DFT results

[HSE06@PBE] (11-20) 2H-carborundum surface, 6.2 Å layer with hydrogen surface passivation: electron affinity χ = 1.51 eV
[HSEsol] (110) chalcopyrite silver indium diselenide surface (No. 122), thickness t = 8.8 Å: electron affinity χ = 4.38 eV
[r2SCAN+rVV10] Al2 Se1 Te1 (No. 160), 2D sheet, thickness of 2 layers (remark: doubtful): electron affinity χ = 3.66 eV
[PBEsol] WMoS2Se2 (Cm), sheet, 2 layers (remark: doubtful): electron affinity χ = 4.02 eV